Calculated properties

When InGaBAlP4 (Pm) (-3.6% uniaxial strain along [001], other dimensions held) is calculated with MACE-MPA-0 (machine-learned potential), the ΔE vs. the undeformed cell is 13.22 meV atom⁻¹ and the σ (uniaxial, tension positive) is -6.019 GPa.
When CuSn3O4 (Amm2) (on the lattice of CdSn3O4) is calculated with PBEsol+DMFT, the calculated band-gap energy is 1.42 eV.
We ran HSE06 on Hf2PtSi2 (Immm) and found that its formation energy from the elements is -1.06 eV/atom.
We ran AM05 on CoNiCuGa2 (P3m1) and found that its formation energy from the elements is -0.19 eV/atom.